Simulation summary

With HSE, we obtain for Al3GaSb2Bi2 in Fmm2 a hole mass (harmonic mean over directions) of 0.099 m_e, a highest zone-centre vibration of the computed cell of 322.6 cm⁻¹ and an energy of mixing from Ga2SbBi and Al2SbBi in the P-4m2 structure of 2.807 meV/atom. Calculations on LaRbSeTe in R3m with WC yield a hole mass (harmonic mean over directions) of 0.567 m_e. With r²SCAN, we obtain for ordered Ta0.5Nb0.5BiO5 in Amm2 (remark: doubtful) a hole mass (harmonic mean over directions) of 4.024 m_e. With r²SCAN, we obtain for AuBa2P in Fm-3m a hole mass (harmonic mean over directions) of 0.266 m_e, a shear modulus (Hill average) of 23.45 GPa, a Young's modulus (Hill average) of 59.21 GPa, an elastic constant C11 of 85.50 GPa and an elastic constant C12 of 19.52 GPa. With GGA-PBEsol, we obtain for AlGa4YP6 in P3m1 a hole mass (harmonic mean over directions) of 0.357 m_e. Calculations on Pt4Se3S5 in Pm with optB88-vdW (remark: doubtful: the gap is so narrow that the bands may be inverted) yield a hole mass (harmonic mean over directions) of 0.893 m_e. Calculations on ordered Mg0.8Hg0.2S0.2Se0.8 in R3m with r²SCAN yield a hole mass (harmonic mean over directions) of 0.378 m_e. Calculations on LuFrTe2 in P63/mmc with r²SCAN yield a hole mass (harmonic mean over directions) of 0.411 m_e. With GGA-PBEsol, we obtain for RbBiTe2 in R-3m a hole mass (harmonic mean over directions) of 0.803 m_e, a shear modulus (Hill average) of 15.03 GPa, a Young's modulus (Hill average) of 38.12 GPa, an elastic constant C11 of 49.66 GPa and an elastic constant C12 of 13.71 GPa. Calculations on Ca4SeTe3 in Cmmm with GGA-PBEsol yield a hole mass (harmonic mean over directions) of 0.329 m_e, a shear modulus (Hill average) of 27.19 GPa, a Young's modulus (Hill average) of 67.33 GPa, a Poisson's ratio (Hill average) of 0.238 and a longitudinal speed of sound in a polycrystal of 4.269 km/s. Calculations on Na2FrAsSe4 in I-42m with r2SCAN+D3(BJ) (remark: doubtful) yield a hole mass (harmonic mean over directions) of 2.414 m_e. Calculations on AlLaCO in R-3m with DFT-LDA yield a hole mass (harmonic mean over directions) of 0.759 m_e.